formula  symmetry  method  remark  result  experiment
CsKSn2O3  R32  HSE06  -  calculated E_gap 1.81 eV  -
Lu2SnTe4  Fd-3m  r2SCAN+rVV10  -  density 6.41 g/cm^3; energy relative to competing phases 106 meV/atom; cohesive energy per atom 4.32 eV atom⁻¹  -
KIr₂P₂  I4/mmm, No. 139  the RPA on formation and cohesion (on PBEsol's orbitals)  -  formation energy from exact exchange plus RPA correlation (EXX+RPA) -0.57 eV atom⁻¹  -
Sr₂Fe₃RhSi₄  P4̄m2, No. 115  r²SCAN  -  maximum magnetic moment on an individual atom 2.45 μB; Js 0.00 T; modulus of the electron spin polarization P(EF) 0.0 %; energy of the lowest non-ferromagnetic order relative to the ferromagnetic state -10 meV per magnetic atom  -
PbF₃  Cmme, No. 67  r2SCAN+rVV10  -  density 7.70 g/cm^3; cohesive energy per atom 3.79 eV atom⁻¹  -
Sr₃CaTa₂O₉  P3̄m1, No. 164  r2SCANh  -  calculated minimum direct band gap 4.91 eV; calculated Eg^SOC 4.68 eV; density 6.42 g/cm^3; energy relative to competing phases 53 meV/atom  -
PdTiF₈  C2, No. 5  r²SCAN  -  volume per atom 12.6 Å³/atom  -
Gd₂Pd₅Pt  P4/mmm, No. 123  r²SCAN  -  density 12.40 g/cm^3; energy relative to competing phases 2 meV/atom; cohesive energy per atom 5.16 eV atom⁻¹; Fermi-level density of states 0.41 per eV per atom  -
YIr₂Ga₂  P4/nmm, No. 129  PBE  -  calculated E_gap 0.00 eV  -
ordered Na₀.₅Li₂.₅BN₂  P2₁, No. 4  r²SCAN  -  density 1.90 g/cm^3; energy relative to competing phases 27 meV/atom; cohesive energy per atom 4.27 eV atom⁻¹  -
Th₂Ti₂Sn₂O₃  I4/mmm, No. 139  r²SCAN  -  bulk modulus 119 GPa  -
Zr2N2S  P63/mmc  PBE  -  net spin moment 0.00 Bohr magnetons per atom  -
HoLu(BO₃)₂  P1̄, No. 2  PBE  4f levels left out  calculated E_gap 5.30 eV  -
FeHfO3  Cmcm  r2SCAN+U  -  maximum magnetic moment on an individual atom 3.38 μB; Js 0.00 T; energy of the lowest non-ferromagnetic order relative to the ferromagnetic state -21 meV per magnetic atom  -
NaVCl₃  Cmcm, No. 63  r2SCAN+U+rVV10  -  E_f -1.68 eV atom⁻¹  -
CrSbO₄  P2₁/c, No. 14  a learned potential, on a structure that the potential relaxed and DFT didn't  -  MLIP-relaxed volume (no DFT relaxation) 11.47 Å³/atom; formation energy from a machine-learning potential on its own relaxed structure without DFT relaxation -1.891 eV atom⁻¹; ΔE_MLIP vs. competing phases (MLIP-relaxed, not DFT-relaxed) 89 meV/atom  -
rock-salt EuS  Fm-3m  PBE  -  density 6.10 g/cm^3; cohesive energy per atom 4.68 eV atom⁻¹; Fermi-level density of states 0.51 per eV per atom  density 5.75 g/cm³ (cubic), cohesive energy 204.8 kcal/mol (298 K)
NaMnBr4  Fdd2  r2SCAN+U  -  density 3.77 g/cm^3; energy relative to competing phases 92 meV/atom  -
Cs₂MgSiO₄  Cmc2₁, No. 36  PBE  -  E_f -2.38 eV atom⁻¹  -
Si(BO₃)Cl  P3̄, No. 147  r2SCAN+rVV10  -  calculated ΔE (lowest direct gap − fundamental gap, free-standing 1L) 0.00 eV; depth of the highest occupied state below the vacuum level in an isolated layer 8.32 eV; work function difference ΔΦ between the two faces of a free-standing layer 0.54 eV; calculated band gap increase from bulk to freestanding monolayer 0.54 eV; isolated-layer net areal moment density m/A 0 μB per nm²  -
TlBi₃O₄I₂  Amm2, No. 38  HSE06  -  calculated E_gap 2.18 eV  -
CsHgCl₃  P6₃/mmc, No. 194  r²SCAN  -  density 4.65 g/cm^3; energy relative to competing phases 27 meV/atom; cohesive energy per atom 2.42 eV atom⁻¹  -
PbSn₃O₈  Cmmm, No. 65  DD-r2SCANH with spin-orbit coupling  -  calculated E_gap 2.79 eV  -
LuOBr  Pmmn, No. 59  HSE06  -  calculated E_gap 5.65 eV  -